Calculated properties

| Crystal | Symmetry | Method | Result |
|---|---|---|---|
| TbCuAs2 | P4/nmm | r2SCAN meta-GGA | ε″ (interband, 0.5 eV) 24; ε″ (interband, 0.75 eV) 19; ε″ (interband, 1 eV) 12; ε″ (interband, 1.25 eV) 11; ε″ (interband, 1.5 eV) 11; ε″ (interband, 2 eV) 12 |
| SrCaAgZn | F-43m | r2SCAN meta-GGA | average Bader charge of Sr 1.26 e; average Bader charge of Ca 1.31 e; average Bader charge of Ag -1.39 e; average Bader charge of Zn -1.17 e |
| Al2Cu4MgV | P4/mmm, tetragonal | r2SCAN meta-GGA | calculated bandgap energy 0.00 eV |
| Sc2HfTaN4 | P2/m | r2SCAN meta-GGA | modulus of elasticity in shear 179 GPa; Young's modulus 437 GPa; transverse contraction ratio 0.22; ρ_calc 9.43 g/cm^3; incompressibility K 261 GPa; universal elastic anisotropy index 0.13 |
| O7Sm3Ta | C2221, orthorhombic | r2SCAN meta-GGA | hole effective mass along a 1.1 mₑ; b-axis hole mass m_h,b 3.2 mₑ; hole effective mass along the c axis 4.2 mₑ |
| Ga11Mn4 | P-1, triclinic | r2SCAN meta-GGA | bulk modulus B 73 GPa |
| Ga2La8Pt | C2/m, monoclinic | r2SCAN meta-GGA | elastic tensor component C44 25.1 GPa; elastic tensor component C55 9.5 GPa; elastic tensor component C66 22.2 GPa; elastic tensor component C15 1.4 GPa; elastic tensor component C25 -1.6 GPa; elastic tensor component C35 -5.0 GPa |
| ordered Mg0.25Zn0.75 | R-3m, rhombohedral | r2SCAN meta-GGA | Bader volume averaged over Mg sites 6.8 Å3; Bader volume averaged over Zn sites 18.9 Å3 |